Simulation summary

Within LDA, CaAuAl (P-62m) is found to have a density of electronic states g(E) within roughly 0.2 eV on either side of the Fermi level of 0.585 states/eV per atom.
Within r2SCAN+rVV10+SOC, TiTe₂ (P6₃/mmc) is found to have a density of electronic states g(E) within roughly 0.2 eV on either side of the Fermi level of 0.575 states/eV per atom.
Within rVV10, Zr₃SSeTe₄ (P3m1) is found to have a formation enthalpy of -1.06 eV per atom.
InPdHf₄ (P2/m) was studied in PET-OMat-S (machine-learned potential), where its Γ-point frequency of the computational cell's topmost phonon branch equals 185.0 cm^-1.
WNbTa₄ (C2/m) (+1.6% biaxial strain in the (010) plane) was studied in r2SCAN+D3(BJ), where its density of electronic states g(E) within roughly 0.2 eV on either side of the Fermi level equals 1.115 states/eV per atom, its total energy per atom referenced to zero strain equals 8.540 meV per atom and its average in-plane stress (tensile positive) equals 4.686 GPa.
Within HSE06, Sn₇Si (R3m) is found to have a cell volume per atom of 33.1 Å^3/atom.
CsNaH2 (R3m) was studied in PBEsol+D4, where its directionally averaged hole effective mass (harmonic mean) equals 0.767 m_0, its Hill shear modulus equals 8.03 GPa, its E_Hill equals 20.34 GPa, its second-order elastic constant C11 equals 25.95 GPa and its second-order elastic constant C12 equals 10.51 GPa.
Within r2SCAN, Au₂K₃CsSb₂ (Pm) (remark: doubtful) is found to have a static dielectric constant κ of 12.2.
Y₄Se₃S (Pm3̄m) was studied in PET-OMAD-S (machine-learned potential), where its formation enthalpy equals -1.92 eV per atom.
ScCuRhSi2 (F222) was studied in LAK (remark: doubtful: it includes the strain energy of another functional's geometry), where its excess enthalpy over a mechanical mixture of I4/mmm ScRh₂Si₂ and I4/mmm ScCu₂Si₂ equals 43.40 meV per atom.
L12 PdCu3 (Pm-3m) (at 3 GPa) was studied in PBEsol (remark: without LO-TO splitting), where its ω_max(Γ) equals 259 cm^-1.
Within LDA, alpha-VIr (Cmmm) is found to have a Fermi velocity averaged over the Fermi surface of 2.913 10⁵ m/s.
Within vdW-DF3-opt1, PbGe₂Si₃N₈ (R3̄m) is found to have a cell volume per atom of 10.0 Å^3/atom.
Na₃F₂Cl (P3̄m1) was studied in PBEsol, where its second-order elastic constant C33 equals 61.66 GPa, its second-order elastic constant C44 equals 26.77 GPa, its Poisson's ratio (Voigt–Reuss–Hill average) equals 0.248, its isotropic aggregate V_P equals 5.170 km/s, its polycrystalline transverse sound velocity equals 2.992 km/s and its Debye temperature from elastic wave velocities equals 397.9 K.
Within r2SCAN, Na₂KPO₄ (I4̄2m) (on the lattice of KNa2AsO4) is found to have an average distance from each atom to its closest neighbor of 1.923 Å and a P-site bond length averaged over the 4 nearest neighbours of 1.555 Å.
Sn₆SiS₈ (F4̄3m) was studied in LDA (remark: doubtful), where its directionally averaged hole effective mass (harmonic mean) equals 1.673 m_0.
Ti₂ZrHfS₈ (P3m1) was studied in rVV10 (remark: without LO-TO splitting), where its ω_max(Γ) equals 354 cm^-1.
Sn2O3 (P21/c) (on the lattice of Pb2O3) was studied in PBEsol, where its lowest zone-center optical phonon frequency (negative if imaginary) equals 57.23 cm^-1, its relative permittivity ε_r (electronic contribution, averaged over directions) equals 6.368 and its direction-averaged n(0) equals 2.523.
AlGaIn₃Sb₅ (R3m) was studied in HSE06 (remark: doubtful), where its computed energy band gap equals 0.25 eV.
SnSrSc₂O₆ (R3) (on the lattice of Sc2CaSnO6) was studied in r2SCAN, where its computed lowest direct bandgap equals 4.227 eV.
Within r2SCAN, Cs5H3F2 (C2/m) is found to have a lattice parameter a of 14.52 Å, a b-axis lattice constant of 4.381 Å, a length of lattice vector c of 10.78 Å, a mass per unit volume of 3.931 g/cc, an average distance from each atom to its closest neighbor of 3.060 Å and an angle β between the conventional lattice vectors a and c of 119.6 °.
LuZr4 (I4/m) (on the lattice of ScZr4) was studied in PBEsol, where its electrical resistivity at 300 K equals 50.5 micro-ohm cm.
Hf3ZrAl2 (P-3m1) was studied in PBEsol, where its electrical resistivity at 300 K equals 45.3 micro-ohm cm.
Within MACE-MPA-0 (machine-learned potential), Sn₇Ge₄Si (P3m1) is found to have a second-order elastic constant C44 of 12.82 GPa, a Poisson's ratio (Voigt–Reuss–Hill average) of 0.352, an empirical Vickers hardness estimate of 2.316 GPa, an isotropic aggregate V_P of 3.545 km/s, a polycrystalline transverse sound velocity of 1.692 km/s and a Debye temperature from elastic wave velocities of 183.0 K.